Simulation summary

| compound | symmetry | system | functional | result |
|---|---|---|---|---|
| Au₃Cu | #194 | (0001)-oriented surface, 11.7 Å thick film | r²SCAN+SOC | work function φ 5.21 eV |
| HfFe₄Al₈ | #139 | Pb dopant on an Al site (12-fold site), substitution level 1/32 | BEEF-vdW | average DOS within approximately ±0.4 eV of the Fermi level 0.517 states/eV per atom; spin polarization around the Fermi energy -22.01 %; net spin magnetisation per cell 18.96 μB; largest atomic spin magnetic moment 1.368 μB |